Computed values

Within r2SCAN, ScRu on InGaAs2(110) is found to have an energy per unit interface area of -0.60 J/m^2.
ScSi on Si (001), with Ge segregation was studied in r2SCAN, where its energy per unit interface area equals 1.04 J/m^2.
Ni2Si on Si (111), with Ba segregation was studied in r2SCAN, where its energy per unit interface area equals 0.76 J/m^2.
LaRh2 on GaN (0001) was studied in r2SCAN, where its energy per unit interface area equals 0.83 J/m^2.